monoclinic ZrO2(-111) hydroxylated to 4.5 bridged OH groups/nm², surface Zr atom (bonded to 6 O, and to O of the adsorbate; 1.7 Å below the adsorbate-free surface's top heavy atom) beside intact adsorbed BuOH, coverage 0.75 per nm² by r2SCAN on r2SCAN+rVV10 geometries (remark: a bond of the surface opens) => ground-state partial charge on Zr from Bader analysis 2.65 e, net Bader charge of the core-ionized zirconium atom, core-hole charge included 2.70 e
an extra Zr atom in amorphous Ta40W35Si25, relaxed from the largest voids, mean over sites by DFT (r2SCAN) (remark: a learned potential made the glass) => net atomic charge of Zr from Bader analysis, saddle point of the easiest hop 1.11 e, atomic volume of Zr from Bader analysis, saddle point of the easiest hop 14.6 Å^3, magnetic moment of Zr at the saddle point of the jump with the lowest migration barrier 0 Bohr magnetons, distance between Zr and the closest neighboring atom at the saddle point of the lowest-barrier jump 2.58 Å
substitutional Zr on the Ta site in amorphous Ta50N32O18, mean over sites by DFT (r2SCAN) (remark: a learned potential made the glass) => net atomic charge of Zr from Bader analysis 1.65 e, volume assigned to zirconium by Bader partitioning of the charge density 12.2 Å^3, atomic magnetic moment of Zr 0 Bohr magnetons, d_min(Zr–X), X = any neighbouring atom 2.13 Å
ordered Hf0.5Zr0.5O2 (Pc, no. 7), La(Zr)-Si(Hf) complex, polar orthorhombic phase, Hf and Zr in alternate (001) planes, charge -1, atom: Zr with 8 O at 2.01 to 2.38 Å, 3.5 Å from the defect by DFT (r2SCAN) => ground-state q_Bader(Zr) 2.69 e, change in Zr Bader charge relative to the perfect crystal 0.02 e